Simulation summary

[binary-encounter-Bethe (BEB) theory on Hartree-Fock orbitals with an ωB97M-V threshold] gaseous TaF4(OH), name: tetrafluoro(hydroxo)tantalum (remark: not checked against measurements; Hartree-Fock's electronic state may differ from DFT's): total cross section for ionization by electron impact at 200 eV = 7.85 Å², total cross section for ionization by electron impact at 500 eV = 5.27 Å², total cross section for ionization by electron impact at 1000 eV = 3.38 Å²
[harmonic transition-state theory on RPBE//rev-vdW-DF2] reaction MoH(EtCp)* → Mo(EtCp)* + H* on Mo(110): log10 of the forward rate constant in s⁻¹ at 200 °C = 12.5, log10 of the forward rate constant in s⁻¹ at 300 °C = 12.6, log10 of the forward rate constant in s⁻¹ at 400 °C = 12.8, common logarithm of the rate constant of the back reaction in s⁻¹ per site, at 300 °C and unit coverages = 13.1
[r2SCAN+rVV10] pseudomorphic hafnium on a single layer of WS2 (remark: this method missed its lab check on wetting): ΔE per atom for adding monolayer 1 from unstrained bulk metal (< 0 for wetting) = 1.25 eV, ΔE_f (ML 2) per atom vs. unstrained bulk metal = -0.20 eV, ΔE_f (ML 3) per atom vs. unstrained bulk metal = 0.07 eV, γ(1 ML/substrate) − γ(bare substrate), with μ_metal = E_bulk = 2.30 J/m², adsorption energy per atom of the first monolayer, free-atom reference (positive = exothermic) = 5.44 eV
[r2SCAN-D4//ωB97X-D3(BJ)] ion-pair dissociation of gaseous MgO into Mg⁺ and O⁻ by electron impact (remark: not checked against measurements): thermodynamic energy threshold E_thr at 0 K = 8.50 eV
[HSE06 + Boltzmann transport with a constant mean free path] Ca2Pt2Cd (space group #71), r²SCAN geometry, a < b < c setting (remark: not checked against measurements): transverse orbital magnetoresistance ratio averaged over three axes for field times mean free path of 100 T nm = 0.74 %, transverse orbital magnetoresistance ratio averaged over three axes for field times mean free path of 1000 T nm = 25 %, orbital magnetoresistance with field parallel to current (average of three axes, B times mean free path = 100 T nm) = 0.27 %, orbital magnetoresistance with field parallel to current (average of three axes, B times mean free path = 1000 T nm) = 7.4 %
[r2SCAN+rVV10] a-SiO2 surface at a coverage of 4.1 OH/nm², band of the antisymmetric Si-O stretch of O bonded to two Si (one mode per cell) at the reacting site after the step O-H* + SiMe3Cl → O-SiMe2Cl* + CH4, A_cell = 1.5 nm² (remark: one small patch, and a learned potential made the glass; the product may have lower forms): avg. bond length (stretching bonds) = 1.615 Å, Cartesian IFC between the bonded atoms in the bond direction = 26.6 eV/Å²
[ωB97X-D3(BJ)] gaseous BCl3(SMe2)⁻, doublet, in loosely held pieces, anion of: trichloro(dimethyl sulfide)boron: E_ZPE = 2.120 eV
[PBE0-D3(BJ)/SMD//B3LYP-D4] aqueous reaction H2O + H14OSi9 (SMILES O[Si]12[SiH2][SiH]3[SiH2][SiH]([SiH2][SiH]1[SiH2]3)[SiH2]2) → H16O2Si9 (SMILES O[Si]1(O)[SiH2][SiH]2[SiH2][SiH2][SiH2][SiH]([SiH2]2)[SiH2]1), 1 M in pure H2O, no dissociation, no explicit solvent waters (remark: checked against only a few measurements): reaction Gibbs energy Δ_rG at 25 °C = -55.6 kJ mol⁻¹
[RPBE//rev-vdW-DF2] the reaction RhCl(CO)2* → RhCl(CO)* + CO* on Rh(111) precovered with 6.0 O per nm², 1.01 nm² cell (remark: the barrier may be too high, as the path starts above the reactants' lowest state): forward activation barrier from the adsorbed reactant = 0.67 eV, transition-state level on the energy profile, with the gas-phase reactant as zero = -0.36 eV, difference in gas-referenced transition-state energy between the covered and clean surfaces (covered − clean) = 1.30 eV
[r²SCAN] amorphous In-Zn oxide (In:Zn = 1:1), O atom (bonded to 2 In and 2 Zn; 3.98 Å from the defect) at an O vacancy holding two H (charge 0; as two H on metals; the missing O was bonded to 4 In; nearest metals In at 2.1 Å, In at 2.2 Å, In at 2.2 Å, In at 2.3 Å and Zn at 3.5 Å) (remark: such values missed their lab check; a learned potential made the glass): nuclear quadrupole coupling constant C_Q of ¹⁷O = 2.76 MHz, η (EFG) = 0.72
[a mean-field microkinetic model on RPBE//rev-vdW-DF2 (worse than guessing on published processes)] AB-type thermal Ru ALD on Ru(0001) (A = Ru(dmpd)(EtCp), B = CH3CH(CH3)OH), doses: 10 Pa for 2 s then 100 Pa for 10 s, with 5 s purges, dmpd: 2,4-dimethylpentadienyl (remark: this model missed its lab check; the model has no sink for the precursor's carbon, so any that stays limits growth; no growth of Ru; that may be false, as this functional puts deposition too far uphill): net Ru growth per cycle at 100 °C = 0.00 atoms/nm², net Ru growth per cycle at 200 °C = 0.00 atoms/nm², net Ru growth per cycle at 300 °C = 0.00 atoms/nm², net Ru growth per cycle at 400 °C = 0.00 atoms/nm²
[RPBE//r2SCAN+rVV10] Ta(110) with its terrace covered by 3.3 F per nm², etch step *TaOF2 + *F → TaOF3(g) (the Ta is an adatom, and takes F from the terrace), A = 1.23 nm² per surface cell (remark: not checked against measurements; its electronic state is in doubt): reaction energy including product desorption = 1.94 eV, ΔE_rxn before desorption of the products = 0.49 eV, ΔE_r to the lowest-energy adsorbed product found = 0.13 eV